Computed values

We ran rev-vdW-DF2 on MnSnCl6 (R3) (+1% biaxial strain in the (0001) plane) and found that its volume is 25.7 Å3/atom.

When KLaNbRuO6 (F-43m) is calculated with vdW-DF-cx, the DOS within ~0.2 eV of E_F is 0.426 states/eV per atom, the spin polarization near the Fermi level is -10.47 % and the maximum site-projected spin moment is 0.216 μB.

When SrTi2SnO6 (P4/mmm) is calculated with revPBE (remark: doubtful: it includes the strain energy of another functional's geometry), the formation energy is -2.57 eV atom⁻¹.

When fresnoite (Ba2TiSi2O8) (-2.25% biaxial strain in the (100) plane) is calculated with rigid-ion Morse (force field), the E_strain is 6.129 meV/atom and the mean in-plane stress (negative in compression) is -3.080 GPa.

When sodium disilicate (Na2Si2O5) (P4/mmm) (-1% biaxial strain in the (100) plane) is calculated with DFT (PBE), the E_strain is 0.067 meV/atom and the mean in-plane stress (negative in compression) is -0.272 GPa.

We ran HSE06 hybrid DFT on Hf2TiO6 (Immm) (on the lattice of Hf2ZrO6) and found that its calculated minimum direct energy gap is 2.984 eV.

When BeZnSeTe (P3m1) is calculated with GW (G0W0 from PBE), the calculated minimum direct energy gap is 2.175 eV.

When In5PAs4 (I-4m2) (+3% uniaxial strain along [110], other dimensions held) is calculated with optB88-vdW, the calculated band gap is 0.00 eV.